TM run on Au (0001), d_slab = 9.8 Å finished: density of electronic states g(E) within roughly 0.2 eV on either side of the Fermi level = 0.304 states/eV per atom
GGA-PBEsol run on CaSbF6 (R-3) (remark: doubtful: the cells may differ in a second way, such as a distortion that only some of them made, so their differences needn't come from the stated change) finished: density of electronic states g(E) within roughly 0.2 eV on either side of the Fermi level = 0.568 states/eV per atom